First-principles data

Within r2SCAN+D3(BJ), Zr₃HfSTe₇ (P3m1) (-0.8% equibiaxial strain in (0001)) is found to have a mean density of states in a window of roughly ±0.4 eV centred on E_F of 0.260 states/eV per atom, an energy relative to the unstrained structure of 1.336 meV atom⁻¹ and an avg. in-plane stress (+ = tension) of -0.790 GPa.

InHf₄C₂As (P6̄m2) was studied in DFT-r2SCAN, where its reflectivity R(λ = 589 nm) equals 43.30 %, its refractive index n (λ = 589 nm) equals 3.270, its extinction coefficient at 589 nm equals 2.199, its refractive index n (λ = 193 nm) equals 1.909 and its extinction coefficient at 193 nm equals 2.016.

IrSi4O10 (P4/ncc) was studied in DD-r2SCANH, where its theoretical electronic band gap equals 4.7 eV.

Re₄W₂Ta (I4mm) was studied in DFT-r2SCAN, where its E_form equals 0.0 eV/atom.